compound, symmetry, case, method, remark, result
CuMnO2F2, Cmmm, -, r2SCAN, -, electronic density of states near the Fermi level (within about 0.4 eV) 0.331 states/eV per atom; spin polarization ratio near the Fermi energy 81.80 %; largest local spin magnetic moment μ_spin 3.097 μ_B
CoSnTcTi, #216, "(110) slab, 4.3 Å film", r2SCAN, doubtful, surface formation energy 1.87 J/m2
Pd2Te3, R-3m, "(11-20) surface, 8.2 Å film", PBEsol, -, workfunction 4.67 eV
MgO4S, #216, -, SCAN0, -, optical transition energy (median) 16.48 eV
KInP, C2/m, "neutral In vacancy, 36-atom cell, from the pure elements", PBEsol, -, energy of formation 2.53 eV
BiCa, #123, "(110) slab, 5.2 Å film", r2SCAN, -, average nearest-neighbor distance 3.435 Å; extent of the slab's atomic coordinates along the surface normal 2.936 Å; shortest interatomic distance d_min 3.435 Å
SrPd3Ag2, P6/mmm, -, BEEF-vdW, -, average volume per atom 20.9 Å³/atom
CaCu3Se3, #148, "Mg_Ca, 1 in 4", vdW-DF2, doubtful: it includes the strain energy of another functional's geometry, ΔE_sub 2.00 eV
CuPt3Sc2Si4, #115, "Si_Pt⁰ (5-fold site), 40-atom cell", r2SCAN, -, mean outward relaxation of the nearest neighbours around the defect 0.028 Å; max. displacement of host atoms 0.056 Å
Cu3SbTe4, #31, "(010) slab, 14.6 Å film", PBEsol, -, computed bandgap energy 0.00 eV
Zr2Pt2S6TeSe, Cm, -, rev-vdW-DF2, doubtful: it relaxed to a cell whose proportions differ from the given one's by over 8%, "energy of mixing ΔE_mix (reference states: ZrPtS3Te and ZrPtS3Se, both in space group P3m1) -1.009 meV atom⁻¹"
Ag3Cu, #166, "(11-20) slab, 7.0 Å film", vdW-DF-cx, doubtful: it includes the strain energy of another functional's geometry, surface formation energy 1.49 J/m2